First-principles data

formula  symmetry  system  method  remark  result
copper adatom on aluminum (110)  -  -  transition-state theory on RPBE with r2SCAN+rVV10's prefactor  the same calculation in r2SCAN+rVV10 missed its lab check on barriers; the adatom is metastable, as it's lower once it enters or rearranges the surface  rate per path of hopping in the easiest direction (25 °C) 25000 s⁻¹; rate per path of hopping in the easiest direction (100 °C) 1.1e+06 s⁻¹; rate per path of hopping in the easiest direction (250 °C) 8.2e+07 s⁻¹; rate per path of hopping in the easiest direction (400 °C) 8.9e+08 s⁻¹
diamond cubic Si  Fd-3m  N on Si's site next to Sn on Si's site, charge 0, spin 1/2, about C3v symmetry, nucleus: Si with 4 Si at 2.35 to 2.36 Å, 7.78 Å from the atom with the most spin, mean of 3 alike  PBEsol on HSE06 geometries  -  net spin on the atom (in its Voronoi cell) 0.007 electrons
gaseous AlCl2(SH)  -  name: dichloro(sulfanyl)aluminium  binary-encounter-Bethe (BEB) theory on Hartree-Fock orbitals with an ωB97M-V threshold  not checked against measurements  electron-impact ionization rate coefficient (Maxwellian electrons, kT = 2 eV) 2.2e-16 m³/s; electron-impact ionization rate coefficient (Maxwellian electrons, kT = 3 eV) 2.2e-15 m³/s; electron-impact ionization rate coefficient (Maxwellian electrons, kT = 5 eV) 1.6e-14 m³/s; electron-impact ionization rate coefficient (Maxwellian electrons, kT = 10 eV) 8.7e-14 m³/s
zircon-type hafnium(IV) silicate  -  Hf-site Ge (GeHf), charge -1, spin 1/2, about C2v symmetry, nucleus: O with 1 Si at 1.62 Å, 1 Ge at 2.10 Å and 1 Hf at 2.12 Å, 2.1 Å from the atom with the most spin, mean of 2 alike  HSE  this charge is never the stable one  principal ¹⁷O hyperfine value (smallest in size) -7.73 MHz; principal ¹⁷O hyperfine value (middle in size) -7.86 MHz; principal ¹⁷O hyperfine value (largest in size) -27.7 MHz; core-polarization part of the isotropic ¹⁷O hyperfine coupling 5.01 MHz
clean (110) surface of tungsten  -  C atom (bonded to O, and to 4 W of the surface) of intact adsorbed CO, coverage = 0.88/nm2  RPBE ΔSCF on r2SCAN+rVV10 geometries  its lab check passed, but had no case like this  core-level C 1s binding energy (from the Fermi level, calibrated to one measured line) 284.69 eV
amorphous In-Ga-Zn oxide (In:Ga:Zn = 5:1:3)  -  O atom (bonded to 4 In; 3.29 Å from the defect) at an O vacancy holding one H (charge -1; as H on metal; the missing O was bonded to 3 In and 1 Zn; nearest metals In at 1.7 Å, Zn at 2.1 Å, In at 2.5 Å, In at 2.6 Å and In at 3.4 Å)  LAK on r2SCAN geometries  such values missed their lab check; a learned potential made the glass; it may ionize in a larger cell; metals trap two of the electrons, and in HSE06 such forms are almost never as stable as charge +1  quadrupole coupling C_Q of ¹⁷O 0.83 MHz
cubic gallium monoarsenide  -  As-site H (HAs), neutral, H relaxed off-center, resembling a vacancy-interstitial pair  r²SCAN  -  distance from H to Ga (the nearest Ga among the neighbors of H and of its starting site) 1.58 Å; distance from H to Ga (the 2nd to 3rd nearest Ga among the neighbors of H and of its starting site) 2.80 Å; distance from H to Ga (the 4th nearest Ga among the neighbors of H and of its starting site) 2.94 Å; distance from H to As (the 2 nearest As among the neighbors of H and of its starting site) 3.24 Å
wurtzite aluminium nitride  #186  C interstitial (C_i), charge -2, atom: N with 1 C at 1.54 Å and 3 Al at 1.76 to 1.90 Å, 1.5 Å from the defect  r2SCAN ΔSCF  such values missed their lab check  core-level N 1s binding-energy shift (relative to the perfect crystal) -2.25 eV; initial-state part of the N 1s shift (relative to the perfect crystal) -2.19 eV; final-state (screening) part of the N 1s shift (relative to the perfect crystal) -0.06 eV
Si substituting for Co at the Σ3 (112)[1-10] symmetric tilt grain boundary in fluorite CoSi2  -  areal solute density 2.89 atoms/nm²  r2SCAN + Landauer transport  this method missed its lab check on pure metals' clean boundaries; the solute changed the boundary's structure; may not be converged  specific resistance added to the clean boundary's 0.12 fΩ m²; specific resistance 1.83 fΩ m²; mean electron reflection probability 59.8 %; Landauer conductance per area 0.3266 ×10¹⁵ S/m²
amorphous HfF4 model  -  reaction Hf* + F* + CH3OH(g) → Hf(OCH3)* + HF(g) at a top Hf atom (originally bonded to 6 F), 1.39 nm² surface cell  rev-vdW-DF2//r2SCAN+rVV10  not checked against measurements; one site of one small amorphous model  reaction energy of the ligand's uptake 0.01 eV
4L-WSe2 in the AbA-BcB-CbC-BaB configuration  -  stacking listed bottom to top, anions in uppercase  rev-vdW-DF2  not checked against measurements  lattice constant (fixed at the lone layer's) 3.299 Å; interlayer binding energy (per interface) 22.65 meV/Å²; electrostatic potential step (vacuum above minus below) -106.7 mV; out-of-plane 2D polarization (positive upward) -0.945 pC/m
rearranged form of amorphous Si3N4 with F and NH  -  recoil ejection of NH from the surface, kick along the outward normal to the group NH as a whole, which has 2 N-Si bonds to the surface and whose N lies 0.68 Å below the highest atom, 1.16 nm² cell at 0 K, one trajectory after a recoil of 8.585 eV  r2SCAN molecular dynamics  a learned potential made the glass  force pulling the NH back (at 5.41 fs) 7.41 eV/Å; force pulling the NH back (at 12.38 fs) 5.67 eV/Å; force pulling the NH back (at 25.77 fs) 0.20 eV/Å; force pulling the NH back (at 45.09 fs) 0.57 eV/Å; force pulling the NH back (at 74.13 fs) 0.23 eV/Å; force pulling the NH back (at 109.61 fs) 0.00 eV/Å